Crystal  System  Method  Remark  Result
formation of COOH* and H* from HCOOH* on the Mo(321) slab with Cp preadsorbed at a surface density of 2.4 nm⁻²  1.67 nm² cell  harmonic transition-state theory on RPBE//rev-vdW-DF2  the layer has a lower arrangement that the search missed; the barrier may be far too high, as the path may not begin at the reactant's lowest pose  log10 k_fwd (s⁻¹) at 200 °C 7.9; log10 k_fwd (s⁻¹) at 300 °C 8.8; log10 k_fwd (s⁻¹) at 400 °C 9.4; base-10 logarithm of the per-site reverse rate constant in s⁻¹ at 300 °C and unit coverages 4.5
amorphous oxide of In and Ga in the atomic ratio 1:2  O atom (bonded to 1 In and 2 Ga; 2.80 Å from the defect) at an O vacancy (charge 0; the missing O was bonded to 3 Ga; nearest metals Ga at 1.6 Å, Ga at 2.0 Å, Ga at 2.1 Å, In at 3.3 Å and Ga at 3.4 Å)  r2SCAN  such values missed their lab check; a learned potential made the glass; includes a lasting rearrangement of the glass  C_Q(¹⁷O) 4.68 MHz; electric-field-gradient (EFG) asymmetry η 0.89